Calculated properties

Formula	Case	Theory	Remark	Quadrupole coupling C_Q of ¹⁷O [MHz]
a-InGaZnO4 cooled at a rate of 270 × 10¹² K/s	O atom (bonded to 2 In and 1 Zn at 2.01 to 2.05 Å), no defects, quench #5	r²SCAN with semicore states	such values missed their lab check; a learned potential made the glass; the sign means little, as η is near 1	-4.09